Simulation summary

The reaction O-WCl4* + H2O + H2O → O-WCl3(OH)* + HCl + H2O (co-reactant's ligand exchange; following O-H* + WCl5 → O-WCl4* + HCl; the grafted W is bonded to one O and one OH of the surface) on α-cristobalite SiO2(101) with 4.9 single silanols per nm² (1.63 nm² cell) was studied in r²SCAN+rVV10, where its zero-point correction to the co-adsorption energy of both molecules before reaction equals 0.20 eV and its change in the reaction energy on including ZPE, for separated reactants going to separated products equals -0.08 eV.